First-principles data

At the PBEsol level, a (010)-oriented surface of orthorhombic IrTi3 in #71 (slab thickness = 8.8 Å) shows a surface energy γ of 2.28 J/m2.